Task: estimate the harmonic transition-state theory on rev-vdW-DF2 result for the reaction CH3CH* → CH3* + CH* on Ru(10-11) (remark: this method missed its lab check on barriers).
Answer: log10 of the forward rate constant in s⁻¹ (200 °C) 3.1, log10 of the forward rate constant in s⁻¹ (300 °C) 4.8, log10 of the forward rate constant in s⁻¹ (400 °C) 6.0 and log10 of the backward rate constant in s⁻¹ (300 °C, per site at unit coverages) -3.9